formula & symmetry & case & functional & remark & net p spin on the atom (in its PAW sphere) [electrons] \\
\hline
monoclinic HfO2 & P21/c & Sr on Hf's site, charge -1, spin 1/2, about C1 symmetry, nucleus: O with 2 Hf at 2.02 to 2.09 Å, 1 O at 2.09 Å and 1 Sr at 2.38 Å, with the most spin & HSE06 & this charge is never the stable one & 0.482 \\